formula & system & functional & remark & Ns↑ − Ns↓ in the atom's PAW sphere [electrons] & p-projected spin density integrated over the atomic PAW sphere [electrons] & d-orbital spin population in the atom's PAW sphere [electrons] \\
\hline
amorphous Ga-Zn oxide (Ga:Zn = 5:1) & Ga atom (neighbours O at 1.82, 1.87 and 1.89 Å; nearest metal Ga at 2.83 Å; 1.71 Å from the defect) with the most spin in its sphere at an O vacancy (charge +1; the missing O was bonded to 3 Ga and 1 Zn; nearest metals Ga at 1.7 Å, Ga at 2.1 Å, Ga at 2.1 Å, Zn at 2.7 Å and Ga at 3.5 Å) & HSE06 on r2SCAN geometries & a learned potential made the glass; this form is never the stable one in HSE06 & 0.084 & 0.103 & 0.014 \\